| formula | case | theory | remark | shortest adsorbate–surface S–Ti distance [Å] | largest-magnitude change in S-C bond length on adsorption (signed) [Å] |
|---|---|---|---|---|---|
| EtSH adsorbed on bare anatase TiO2(001) | coverage 0.78 per nm², intact | r2SCAN+rVV10 | the real surface's reconstruction is left out; the surface is metastable, as it has a lower form; at best metastable, as a reacted form is lower in r2SCAN+rVV10; a bond of the surface opens | 2.58 | 0.013 |